DFT results

According to r²SCAN, (10-10) cleavage through a layer of substitutional Te on N sites in aluminum nitride (P6$_{3}$mc) (wurtzite phase, Te areal density 1.62 nm⁻², i.e. 1 per 4 in-plane primitive cells, no net charge, cleavage between atomic layers separated by 1.79 Å, mixed Al/N termination on each side) (remark: not checked against measurements) has a change in the work of rigid separation from the pure host value, per tellurium atom of -4.99 eV, a σ$_{max}$ of the rigid traction–separation curve of 38.0 GPa and a relative change in cohesive strength (peak traction) vs. the pure crystal of -14.7 %.